DFT results

HgCu2GeSeS3 in Cm
functional: r2SCAN+rVV10
shear modulus: 27 GPa
Young's modulus: 72 GPa

Nb6GeC3 in P2_1/m
functional: DFT (r2SCAN)
shear modulus: 98 GPa
Young's modulus: 257 GPa

Zn3MgTe4 in I-42m
functional: DFT (r2SCAN)
shear modulus: 21 GPa
Young's modulus: 55 GPa

SiSe2 in P42/nmc
functional: r2SCAN+rVV10
shear modulus: 17 GPa
Young's modulus: 44 GPa